rhombohedral Bi (R-3m), -1.5% uniaxial strain along [11-20] by DFT-r2SCAN → avg. transverse strain εT 0.628 %
tetragonal O3SnSr (I4/mcm, No. 140), -1.2% uniaxial strain along [110] by DFT-HSE06 → avg. transverse strain εT 0.287 %
Ag2O4Sc (I41/a, No. 88), +0.75% uniaxial strain along [001] by DFT-r2SCAN → avg. transverse strain εT -0.228 %
Mg3S2Te (P-3m1, No. 164), -3% uniaxial strain along [11-20] by DFT-HSE06 → avg. transverse strain εT 0.719 %